crystal	symmetry	case	measured	theory	valence band maximum below the vacuum level [eV]
SiO2 (silicon dioxide)	I41/amd, tetragonal	(100) surface plane, 3.5 Å thick film	SiO2 (amorphous): ionisation energy 9.4 eV	DFT (LDA)	8.36